{"compound": "ScZr2In", "space_group": "I4/mmm", "method": "r2SCAN, for the best-conducting or the mean polarisation", "remark": "above a zero of ε1 at 0.99 eV that is too damped to count", "lowest plasmon energy for the most conductive or the average polarisation [eV]": 15.03}
{"compound": "CuMnO2", "space_group": "C2/m", "system": "gap: HSE06, wavelength: 589, thickness: 100", "method": "an independent-particle absorption spectrum (r2SCAN+U, shifted to HSE06's gap)", "theoretical absorption onset relative to the band gap [eV]": 0.44, "refractive index at 589 nm": 2.63, "double refraction for 589 nm light": 0.549}